Computed values

formula & symmetry & system & method & result & experiment \\
\hline
BaSrBi2Sb2 & Cm & on the lattice of BaCaBi2Sb2 & PBE & ⟨d_NN⟩ 3.242 Å; average Sr-site bond length (10 nearest neighbors) 3.582 Å & - \\
rock-salt ZnO & Fm-3m & - & PBEsol & computed VBM–CBM gap 0.87 eV & ZnO (phase not stated): band gap 3.37 eV (intrinsic ZnO) \\